DFT results

SevenNet-l3i5 (machine-learned potential) predicts that SrLa2S2F4 (space group I4/mmm) has a formation energy of -3.43 eV per atom. vdW-DF-cx predicts that B2 PtAl(110) surface (space group Pm-3m) (8.6 Å film) has a work function of 4.86 eV.